Within HSE, B2 PdAl (geometry optimized at the r²SCAN level) is found to have a specific Sharvin conductance, (001) plane of 0.906 ×10¹⁵ S/m², a specific Sharvin conductance, (110) plane of 0.921 ×10¹⁵ S/m² and a specific Sharvin conductance, (111) plane of 0.956 ×10¹⁵ S/m².
Within HSE06 on r2SCAN geometries, an O atom (bonded to 2 In and 1 Ga; 3.32 Å from the defect) at interstitial H (charge -1; as a hydroxyl; nearest metals Ga at 2.4 Å, Ga at 2.5 Å, Ga at 2.5 Å, Ga at 2.8 Å and In at 2.9 Å) in amorphous ternary oxide containing indium and gallium in a mole ratio of 1 to 1 (remark: such values missed their lab check; a learned potential made the glass; it may ionize in a larger cell; metals trap two of the electrons, and in HSE06 such forms are almost never as stable as charge +1; includes a lasting rearrangement of the glass) is found to have a ¹⁷O quadrupolar coupling constant C_Q of 4.93 MHz.
The (11-21) surface of TaSi2 in P6422 (outer planes as cut: Si/TaSi/TaSi2/TaSi at depths of 0.0/0.1/0.4/0.8 Å) was studied in optB88-vdW//rev-vdW-DF2 (remark: not checked against measurements), where its surface energy σ equals 2.00 J m-2.
Within LAK on r2SCAN geometries, an O atom (bonded to 2 In and 1 Ga at 1.81 to 2.14 Å) in amorphous ternary oxide containing indium and gallium in a mole ratio of 2 to 1 (pristine structure from quench run 2) (remark: such values missed their lab check; a learned potential made the glass) is found to have a ¹⁷O quadrupolar coupling constant C_Q of 5.49 MHz.
Within LAK on r2SCAN geometries, an O atom (neighbours Zn at 1.86 Å (which has 3 O), Ga at 1.93 Å (4 O), Ga at 1.98 Å (5 O); 3.73 Å from the defect) at an O vacancy (charge +2; the missing O was bonded to 2 In and 1 Zn; nearest metals In at 2.5 Å, Zn at 2.6 Å, In at 2.7 Å, Ga at 3.3 Å and Ga at 3.6 Å) in a-InGaZnO4 (low density, 4.75 g/cc) (remark: such values missed their lab check; a learned potential made the glass; the structure isn't a minimum in HSE06; includes a lasting rearrangement of the glass) is found to have a ¹⁷O quadrupolar coupling constant C_Q of 4.44 MHz and an electric field gradient asymmetry parameter of 0.30.
the decomposition of the BH adsorbate to B and H adatoms on cobalt (0001) was studied in harmonic transition-state theory on RPBE//rev-vdW-DF2, where its log₁₀ of the forward rate constant kf (s⁻¹) at 200 °C equals 4.8, its log₁₀ of the forward rate constant kf (s⁻¹) at 300 °C equals 6.3, its log₁₀ of the forward rate constant kf (s⁻¹) at 400 °C equals 7.3 and its log10 kb (s⁻¹ per site, unit coverages) at 300 °C equals 10.2.
A vacancy of Ge in zinc-blende SiGe in F-43m (an ordered alloy, charge 0, atom: Ge with 4 Si at 2.41 to 2.56 Å, 3.6 Å from the defect) was studied in r2SCAN ΔSCF (remark: such values missed their lab check; metastable, as the same atoms form a lower defect; one k-point can split like atoms by about 0.3 eV), where its Ge 2p core-level binding energy shift from the defect-free crystal equals -0.03 eV, its Ge 2p initial-state CLS vs. defect-free bulk equals 0.05 eV and its final-state term of the Ge 2p CLS (referenced to the defect-free bulk) equals -0.08 eV.
Within optB88-vdW//r2SCAN+rVV10, the reaction O-H* + Hf(NEtMe)4 → O-Hf(NEtMe)3* + HNEtMe (Hf(NEtMe)4 = tetrakis(ethylmethylamido)hafnium) at a full inhibitor layer of aniline (bound by aniline + OH* → C6H6N* + H2O; 4.2 per nm²), less one molecule per cell, on amorphous HfO2 surface with an OH density of 6.7 nm⁻² (surface cell area 1.19 nm²) (remark: not checked against measurements; a surface atom is drawn up, over an unknown barrier; one patch of a glass that a learned potential made) is found to have a final-state energy with products adsorbed, relative to reactants at infinite separation of -0.94 eV and a ΔE_rxn (separated reactants → separated products) of 0.15 eV.
the gas-phase dissociation NbF5(AsH3)⁻ → NbF4(AsH3)⁻ (as loosely held pieces) + F was studied in ωB97M-V//ωB97X-D3(BJ) (remark: not checked against measurements; a ground state's spin is unsure), where its E_diss at 0 K equals 5.55 eV.
An O atom (bonded to 2 In and 2 Zn at 1.99 to 2.18 Å) in In-Ga-Zn oxide (amorphous, 2:1:1 metal atomic ratio) (pristine structure from quench run 5) was studied in r2SCAN with semicore states (remark: such values missed their lab check; a learned potential made the glass), where its ¹⁷O quadrupolar coupling constant C_Q equals -1.60 MHz.
N on O's site in amorphous In-Ga-Zn oxide (In:Ga:Zn = 1:1:4) (at an O site originally bonded to Ga at 1.82 Å, Zn at 1.89 Å, Zn at 1.92 Å, Fermi level at the conduction band minimum, against ½N2 and ½O2) was studied in HSE (remark: a learned potential made the glass; not checked against measurements, and a related check on crystals missed; one site in one model), where its E_form, charge state +1 equals 6.12 eV and its E_form, charge state -1 equals 4.52 eV.
the gas-phase reaction WEt6 + H2O → WEt5(OH) + C2H6 was studied in transition-state theory on ωB97M(2)//PBE0-D3(BJ) (remark: not checked against measurements; the barrier from the reactants' complex may be much higher), where its log10 of the pseudo-first-order rate constant in s⁻¹ at 100 Pa of co-reactant and 200 °C equals -4.9, its log10 of the pseudo-first-order rate constant in s⁻¹ at 100 Pa of co-reactant and 300 °C equals -3.7 and its log10 of the pseudo-first-order rate constant in s⁻¹ at 100 Pa of co-reactant and 400 °C equals -2.8.
The Li–vacancy complex (Li_i–V_Si) in diamond cubic Si in Fd-3m, cubic (M_tot = 2 μ_B at q = -1, M_tot = 1 μ_B at q = -2) was studied in HISS (remark: the spin is unsure; such values missed their lab check), where its full width at half maximum of the emission band at 0 K for hole capture at charge -2 equals 0.16 eV.
atomic H adsorbed on Co/Si-terminated CoSi2(110) was studied in rev-vdW-DF2 (remark: this method missed its lab check), where its formation energy relative to H2(g) equals -0.26 eV.
Within HSE06 on r2SCAN geometries, an O atom (bonded to 1 In, 1 Ga and 1 Zn; 3.99 Å from the defect) at an O vacancy holding one H (charge +1; as H on metal; the missing O was bonded to 3 In and 1 Zn; nearest metals In at 1.9 Å, Zn at 2.0 Å, In at 2.5 Å, In at 3.1 Å and Zn at 3.5 Å) in In-Ga-Zn oxide (amorphous, 4:2:3 metal atomic ratio) (remark: such values missed their lab check; a learned potential made the glass) is found to have a ¹⁷O quadrupolar coupling constant C_Q of 4.38 MHz.
Within r2SCAN+rVV10, tetragonal (P4mm) PbTiO3(001) sandwiched between short-circuited Pd(001) electrodes (17 cation planes thick, ending in PbO, fcc Pd strained to fit the film, abrupt single-domain model, at the interface that the polarization points away from) (remark: not checked against measurements) is found to have an interface distance d from the film's terminal cations to the electrode's first atomic layer of 2.56 Å, a corrugation of the electrode plane nearest the film of 0.27 Å, a QTAIM charge per unit area on the closer half of the electrode of 1.04 e/nm², a ⟨q_Bader⟩ of the film's outermost O atoms of -1.09 e and a maximum height of the film's O atoms above its outermost cation plane of 0.43 Å.